Calculated properties

Task: estimate the HISS result for an O vacancy near the SiO<sub>2</sub> interface on the polar faces of 4H-SiC (model 3) (depth 2.7 Å in a-SiO<sub>2</sub> from interface 1, on Si-face 4H-SiC (0001), site with 2 Si bonds) (remark: one site in one model; shallow levels aren't counted).
Answer: stable charge with the Fermi level at the VBM of 4H-SiC 2 e and stable charge with the Fermi level at the CBM of 4H-SiC 0.00 e